Calculated properties

The reaction MoOCl4* + H2 → MoHCl4(OH)* on amorphous Ta₂O₅ substrate (OH coverage 4.7 nm⁻²) bearing the MoCl₄* and Cl* fragments of MoCl₅ in a relaxed configuration where Mo has pulled one O off the surface (1.27 nm² supercell) was studied in r²SCAN+rVV10 (remark: one patch of a glass that a learned potential made; the precursor's own reaction is doubtful; the reference surface relaxed to a lower form; the slab has a lower form), where its H-O distance at the transition state (a bond that the reaction forms) equals 1.17 Å, its Mo-H distance at the transition state (a bond that the reaction forms) equals 1.82 Å, its H-H distance at the transition state (a bond that the reaction breaks) equals 1.16 Å and its lower bound on the transition state's imaginary frequency equals 1407 cm-1.

Within r²SCAN+rVV10, the reaction O-H* + O-Si(nPr)(OMe)2* → (O)2Si(nPr)(OMe)* + MeOH (later ligand exchange; following O-H* + Si(nPr)(OMe)3 → O-Si(nPr)(OMe)2* + MeOH; the grafted Si is bonded to one O of the surface) on amorphous SiO₂ surface with an OH density of 4.1 nm⁻² (1.45 nm² surface cell) (remark: one patch of a glass that a learned potential made; the saddle covers only part of the step) is found to have a H-O distance at the transition state (a bond that the reaction forms, shorter of two) of 1.20 Å, a H-O distance at the transition state (a bond that the reaction forms, longer of two) of 1.29 Å, a Si-O distance at the transition state (a bond that the reaction forms) of 1.93 Å, a O-H distance at the transition state (a bond that the reaction breaks, shorter of two) of 1.14 Å, a O-H distance at the transition state (a bond that the reaction breaks, longer of two) of 1.17 Å and a Si-O distance at the transition state (a bond that the reaction breaks) of 1.80 Å.

The reaction MeSH → SMe* + H* (by S-H scission; MeSH = methanethiol) on amorphous Al₂O₃ surface with an OH density of 7.2 nm⁻² (1.11 nm² supercell) was studied in r²SCAN+rVV10 (remark: one patch of a glass that a learned potential made; the slab has a lower form), where its H-O distance at the transition state (a bond that the reaction forms) equals 1.16 Å, its S-Al distance at the transition state (a bond that the reaction forms) equals 2.39 Å, its S-H distance at the transition state (a bond that the reaction breaks) equals 1.72 Å and its lower bound on the transition state's imaginary frequency equals 369 cm-1.

The reaction OH* + aniline → NHPh* + H2O (surface group's replacement) on hydroxylated (-111) surface of monoclinic HfO₂, bearing 2.3 terminal and 2.3 bridging OH groups per square nanometre (1.31 nm² surface cell) was studied in r²SCAN+rVV10, where its H-O distance at the transition state (a bond that the reaction forms) equals 1.05 Å, its Hf-N distance at the transition state (a bond that the reaction forms) equals 2.27 Å, its N-H distance at the transition state (a bond that the reaction breaks) equals 1.68 Å, its Hf-O distance at the transition state (a bond that the reaction breaks) equals 2.23 Å and its lower bound on the transition state's imaginary frequency equals 47 cm-1.